DFT results

- Gd-for-Hf substitution at the (100)-plane 180° ferroelectric domain wall in o-phase (Pca2_1) HfO2, tetragonal order retained and polar layers in registry across the DW, defect charge -1, site (0.5, 0, 0.5) of the nonpolar reference cell, 1 defect/51 Å² of DW: PBEsol on r2SCAN+rVV10 geometries (remark: not checked against measurements; the fixed cell favours places midway through a step; uncorrected for its images' field, which can attract the wall) Eb to the domain wall (positive if attractive) 0.043 eV
- Ca_Al at the 180° domain wall parallel to (21-30) in hexagonal wurtzite AlN, IDB* inversion domain boundary, kinks every 2½ unit cells, wall step by motion of these kinks, defect charge -1, 1 defect per 82 Å² of wall: r2SCAN on r2SCAN+rVV10 geometries (remark: not checked against measurements; uncorrected for its images' field, which can attract the wall) Eb to the domain wall (positive if attractive) 0.121 eV, defect energy offset between the two domains, magnitude 0.000 eV
- Gd-for-Hf substitution at the (010)-plane 180° ferroelectric domain wall in o-phase (Pca2_1) Hf0.5Zr0.5O2, for a defect in the -1 charge state at (0, 0, 0) of the nonpolar parent cell, one per 53 Å² of Pbca-like wall, tetragonal distortion inverted, polar layers in registry, cation layers alternating along c: PBEsol on r2SCAN+rVV10 geometries (remark: not checked against measurements; uncorrected for its images' field, which can attract the wall) Eb to the domain wall (positive if attractive) 0.048 eV, defect energy offset between the two domains, magnitude 0.000 eV
- F_O defect at a head-to-tail 90° (101) domain wall in tetragonal PbTiO3, charge state +1, defect at fractional coordinates (0.5, 0.5, 0) of the nonpolar parent cell, one defect per 89 Å² of domain wall: r2SCAN+rVV10 (remark: not checked against measurements; the periodic cell distorts the wall's potential step; uncorrected for its images' field, which can attract the wall) Eb to the domain wall (positive if attractive) 0.224 eV, defect energy offset between the two domains, magnitude 0.012 eV
- polar orthorhombic Pca2₁ HfO2 with an O vacancy at the 180° domain wall on (100), unflipped tetragonal distortion, zero polar-layer shift across the wall, q = +2, defect at x = 0.25, y = 0.25, z = 0.25 of the nonpolar parent cell, 4-fold O site, areal density 1/(51 Å²) on the wall: LDA on r2SCAN+rVV10 geometries (remark: not checked against measurements; the fixed cell favours places midway through a step; uncorrected for its images' field, which can attract the wall) Eb to the domain wall (positive if attractive) 0.293 eV
- Sn-on-Nb substitutional defect at the 180° ferroelectric domain wall parallel to (11-20) in R3c LiNbO3, on the Y wall with the defect in charge state -1 at (0, 0, 0) of the paraelectric parent's rhombohedral cell, one defect every 82 Å² of wall: PBEsol on r2SCAN+rVV10 geometries (remark: not checked against measurements; uncorrected for its images' field, which can attract the wall) Eb to the domain wall (positive if attractive) 0.115 eV, defect energy offset between the two domains, magnitude 0.001 eV
- Ce_Hf defect at the head-to-tail 90° (011) domain wall in Pca21 HfO2, twin by axis permutation (a,c,b), exchanging b and c, net defect charge 0, position (0, 0, 0) in the nonpolar prototype cell, A_wall = 74 Å² per defect: r2SCAN+rVV10 (remark: not checked against measurements; the wall slides freely from some places) Eb to the domain wall (positive if attractive) 0.092 eV
- Nb substituting for Ti at the 180° domain wall on (110) in tetragonal PbTiO3, epitaxially strained to SrTiO3 (a and b fixed), charge state q = +1, defect at fractional coordinates (0.5, 0.5, 0.5) of the non-polar parent cell, one defect per 91 Å² of wall: LDA on r2SCAN+rVV10 geometries (remark: not checked against measurements; uncorrected for its images' field, which can attract the wall) Eb to the domain wall (positive if attractive) 0.065 eV, defect energy offset between the two domains, magnitude 0.000 eV
- Sr in place of Hf paired with a vacancy of O at the 180° domain wall on (010) in polar orthorhombic (Pca21) Hf0.5Zr0.5O2, with the tetragonal pattern reversed and the polar layers in register, which is locally Pbca, cations ordered in planes that alternate along c, charge 0, defect at (0, 0, 0) and (0.25, -0.25, 0.25) of the non-polar parent's cell, 3-fold O site, one defect per 53 Å² of wall: HSE06 on r2SCAN+rVV10 geometries (remark: not checked against measurements) Eb to the domain wall (positive if attractive) 0.124 eV, defect energy offset between the two domains, magnitude 0.001 eV
- Zr_Al at the 180° domain wall parallel to (21-30) in hexagonal wurtzite AlN, IDB* inversion domain boundary, kinks every 2½ unit cells, wall step by motion of these kinks, defect charge +1, 1 defect per 82 Å² of wall: r2SCAN on r2SCAN+rVV10 geometries (remark: not checked against measurements; uncorrected for its images' field, which can attract the wall) Eb to the domain wall (positive if attractive) 0.043 eV, defect energy offset between the two domains, magnitude 0.000 eV
- Y_Al at the 180° domain wall parallel to (10-10) in hexagonal wurtzite AlN, +2% in-plane (0001) biaxial strain, zigzag inversion domain wall IDB*, charge 0, wall coverage of one defect per 93 Å²: HSE06 on r2SCAN+rVV10 geometries (remark: not checked against measurements) Eb to the domain wall (positive if attractive) 0.155 eV, defect energy offset between the two domains, magnitude 0.000 eV
- Hf in place of Ti at the 180° domain wall on (100) in tetragonal BaTiO3, with a and b clamped to SrTiO3, charge 0, defect at (0.5, 0.5, 0.5) of the non-polar parent's cell, one defect per 65 Å² of wall: r2SCAN on r2SCAN+rVV10 geometries (remark: not checked against measurements) Eb to the domain wall (positive if attractive) 0.026 eV, defect energy offset between the two domains, magnitude 0.000 eV
- Y in place of Al paired with O in place of N at the 180° domain wall on (10-10) in wurtzite AlN, the zigzag inversion boundary IDB*, charge +1, defect at (0.333, 0.667, 0) and (0.333, 0.667, -0.5) of the non-polar parent's cell, one defect per 93 Å² of wall: HSE06 on r2SCAN+rVV10 geometries (remark: not checked against measurements; uncorrected for its images' field, which can attract the wall) Eb to the domain wall (positive if attractive) 0.020 eV, defect energy offset between the two domains, magnitude 0.371 eV
- Ge_Al at the 180° domain wall parallel to (10-10) in hexagonal wurtzite AlN, zigzag IDB*, defect charge +1 e, 1 defect/93 Å² of domain wall: LDA on r2SCAN+rVV10 geometries (remark: not checked against measurements; uncorrected for its images' field, which can attract the wall) Eb to the domain wall (positive if attractive) 0.015 eV, defect energy offset between the two domains, magnitude 0.000 eV
- proton bound to oxygen at the 180-degree domain wall on (010) in polar orthorhombic (Pca21) ZrO2, tetragonal order parameter reversed, polar layers unshifted, local Pbca symmetry, defect charge +1, position (0.25, 0.75, 0.25) in the nonpolar reference cell, O site with CN = 3, one defect per 54 Å² of DW: r2SCAN+rVV10 (remark: not checked against measurements; uncorrected for its images' field, which can attract the wall) Eb to the domain wall (positive if attractive) 0.017 eV, defect energy offset between the two domains, magnitude 0.001 eV
- Ga in place of Al at the 180° domain wall on (21-30) in wurtzite AlN, an IDB* with a kink every 2½ cells, whose step moves those kinks, charge 0, one defect per 123 Å² of wall: HSE06 on r2SCAN+rVV10 geometries (remark: not checked against measurements) Eb to the domain wall (positive if attractive) 0.002 eV, defect energy offset between the two domains, magnitude 0.000 eV